Calculated properties

Compound, Space group, Functional, ΘD (elastic) [K]
InGaAs2, Cmmm, DFT (r2SCAN), 245.2